DFT results

Mo vacancy near the amorphous SiO2/monolayer MoS2 interface, interface 2, 3.1 Å into the single-layer MoS2, bonded to 6 S by HSE06+D3(BJ) (remark: one site in one model; the carrier is trapped on other atoms nearby) => net magnetic moment (spin only) in charge state -1 1 μB, shortest S–S internuclear distance across the vacancy with defect charge q = -1 2.03 angstrom, Hirshfeld spin on the main spin-bearing atom, Mo, q = -1 0.57 μB
hafnium monosilicide [Pnma], interstitial N atom paired with a Hf monovacancy by PBEsol + defect scattering theory (remark: not checked against measurements; only the initial slope, as a whole at.% may add far less; spin-orbit coupling would change it) => Δρ0,avg/c in the dilute limit 117 μΩ cm per at.%
B3 aluminium phosphide, Ta on the Al site, in the q = +2 charge state by HSE06 (remark: from a small supercell, whose images affect the defect strongly) => radial distance R of the 4 nearest P atoms from Ta 2.39 angstrom, Ta–P stretching force constant for the 4 nearest P neighbors 11.3 eV/Å²
gas-phase proton-transfer reaction SnHCl3 + H2 → SnH2Cl2 + HCl by ωB97X-D3(BJ) => entropy change from separated reactants to the transition state on the singlet potential energy surface at 298 K and 1 bar -102.4 J/(mol K), zero-point energy correction to the activation enthalpy from separated reactants (singlet pathway) 7.0 kJ/mol
reactant complex of the gas-phase protolysis Hf(N(CH3)2)4 + (CH3)2NNH2 → Hf(CH3N(CH3)NH)(N(CH3)2)3 + HN(CH3)2, spin multiplicity 1 by ωB97M-V//ωB97X-D3(BJ) (remark: not checked against measurements) => enthalpy relative to the separated reactants at 298 K -57.2 kJ/mol
diffusion of the interstitial B along the (101)[010] symmetric tilt grain boundary in θ-CuAl2 by RPBE (remark: not checked against measurements; a lower structure of the clean boundary exists) => migration energy barrier in the [010] direction 1.05 eV, migration energy barrier in the [-101] direction 1.05 eV, lowest-direction migration energy relative to bulk 0.79 eV, migration barrier in the easiest direction minus the bulk's, plus the segregation energy 0.50 eV
6-layer MoS2 slab in AbA CaC AbA BcB CaC AbA registry, sites labeled bottom to top, uppercase for anions and lowercase for cations by optB86b-vdW (remark: not checked against measurements) => separation of the closest atomic planes of layers 1 and 2 (numbered bottom to top) 3.038 angstrom, separation of the closest atomic planes of layers 2 and 3 (numbered bottom to top) 3.036 angstrom, separation of the closest atomic planes of layers 3 and 4 (numbered bottom to top) 3.035 angstrom, separation of the closest atomic planes of layers 4 and 5 (numbered bottom to top) 3.035 angstrom, separation of the closest atomic planes of layers 5 and 6 (numbered bottom to top) 3.037 angstrom
4H-silicon carbide, Mg on the Si site paired with a Si antisite on the C site, hexagonal (h) Si site and quasicubic (k) C site, spin moment 1 μB (q = +1) and 0 μB (q = 0), metastable at q = 0 by HISS (remark: it has rearranged away from the named sites; one charge is never the lowest (negative U); such values missed their lab check) => Franck–Condon energy EFC in final charge state +1, from the ground-state geometry of initial charge state 0 0.63 eV, Huang-Rhys parameter for charge state +1, from the relaxed geometry of charge state 0 23, energy of the effective phonon mode at charge +1, 1D configuration coordinate for the +1/0 transition 25 meV, Franck–Condon energy EFC in final charge state 0, from the ground-state geometry of initial charge state +1 0.90 eV, Huang-Rhys parameter for charge state 0, from the relaxed geometry of charge state +1 37, energy of the effective phonon mode at charge 0, 1D configuration coordinate for the +1/0 transition 22 meV